DFT results

Crystal, Space group, Functional, Result
lead cadmium tin bromide (PbCdSn₂Br₈), P2/m, r2SCAN+rVV10, VBM-referenced center of mass of the occupied Sn 5s partial DOS -5.04 eV; per-atom electron population of the occupied Sn(5p) states 1.4; per-atom electron population of the occupied Br(4p) states 5.4; VBM-referenced center of mass of the occupied Br 4p partial DOS -2.36 eV
La₆FeGa₂ intermetallic, P6̄2m, r2SCAN meta-GGA, 5d-projected local density of states at the Fermi level per eV per lanthanum atom 0.63; 4f-projected local density of states at the Fermi level per eV per lanthanum atom 0.079; 3d-projected local density of states at the Fermi level per eV per iron atom 0.49; 4s-projected local density of states at the Fermi level per eV per gallium atom 0.011; 4p-projected local density of states at the Fermi level per eV per gallium atom 0.42